Calculated properties

## UVSe3 (Pnma, no. 62)
r²SCAN results
electron effective mass m*: 3.70 m_0

## PbCu2F6 (C2/m)
r²SCAN results
electron effective mass m*: 25.00 m_0

## EuYSi4N7 (P6_3mc, no. 186)
r²SCAN results
electron effective mass m*: 0.51 m_0

## Na5VCl8 (Cmmm, no. 65)
r2SCAN+U+rVV10 results
electron effective mass m*: 17.00 m_0

## Mg5Al(OH)13·4H2O (P1, no. 1)
r2SCAN+rVV10 results
electron effective mass m*: 1.00 m_0

## KCa(NH2)3 (P2_1/c, no. 14)
r²SCAN results
electron effective mass m*: 0.49 m_0

## Tl3Mg2US6 (C2/m, no. 12)
r²SCAN results
electron effective mass m*: 4.30 m_0

## LaAlTe2 (Pm, no. 6)
r2SCAN+rVV10 results
electron effective mass m*: 0.46 m_0

## Li4SiSe4 (Cmcm, no. 63)
r²SCAN results
electron effective mass m*: 0.61 m_0

## BaPaPO2 (P4mm, no. 99)
r²SCAN results
electron effective mass m*: 13.00 m_0

## SrYAgSe3 (Cmcm, no. 63)
r2SCAN+rVV10 results
electron effective mass m*: 0.74 m_0

## La3O4At (P4/mmm, no. 123)
r²SCAN results
electron effective mass m*: 1.30 m_0

## Tl3Pb2PaS6 (C2/m)
r2SCAN+rVV10 results
electron effective mass m*: 23.00 m_0

## Cs2Pt3US6 (Fmmm)
r2SCAN+rVV10 results
electron effective mass m*: 1.80 m_0

## PdGeSeS2 (C2/m)
r2SCAN+rVV10 results
electron effective mass m*: 0.46 m_0

## Nd2ThPN5 (I4/mcm)
r²SCAN results
electron effective mass m*: 0.94 m_0

## LiMnInBr4 (P21/m)
r2SCAN+U+rVV10 results
electron effective mass m*: 1.50 m_0

## CaLaO(BO3) (Pnma, no. 62)
r²SCAN results
electron effective mass m*: 0.65 m_0

## orthorhombic palladium diselenide (Pbca, no. 61)
HSE06+SOC results
electron effective mass m*: 0.37 m_0

## Cs2Na2ZrTe4 (C222, no. 21)
r2SCAN+rVV10 results
electron effective mass m*: 2.40 m_0

## Cs4LaAc3S8 (R-3m)
r2SCAN+rVV10 results
electron effective mass m*: 0.58 m_0

## MgIr2O6 (P4_2/mnm, no. 136)
HSE results
electron effective mass m*: 1.60 m_0

## K4NdEr3Se8 (R-3m, no. 166)
r2SCAN+rVV10 results
electron effective mass m*: 0.57 m_0

## SmGdV2O8 (I-4m2, no. 119)
r²SCAN results
electron effective mass m*: 1.20 m_0

## C10H9Cl2NO3 (P-1)
r2SCAN+rVV10 results
electron effective mass m*: 4.40 m_0

## Ca3SiH2 (Cmcm, no. 63)
r²SCAN results
electron effective mass m*: 0.32 m_0

## C10H18N2O7Zn (P-1)
r2SCAN+rVV10 results
electron effective mass m*: 5.80 m_0

## RbMnBi (P4/nmm, no. 129)
r2SCAN+rVV10 results
electron effective mass m*: 0.15 m_0

## AcNiRuO6 (P312, no. 149)
r2SCAN+U results
electron effective mass m*: 13.00 m_0

## K2CePuO4 (P2/m, no. 10)
r2SCAN+U results
electron effective mass m*: 9.70 m_0

## C10H18N2O2 (P-1, no. 2)
r2SCAN+rVV10 results
electron effective mass m*: 12.00 m_0

## KBaPdH3 (P6_3/mmc, no. 194)
r²SCAN results
electron effective mass m*: 0.73 m_0